| crystal | space group | theory | B0 [GPa] |
|---|---|---|---|
| Ti2Pt2S6TeSe | P1, #1 | r²SCAN+D3(BJ) | 41 |
| Pt-Ag compound Pt4Ag | C2/m, #12 | PET-OMat-S (machine-learned potential) | 206 |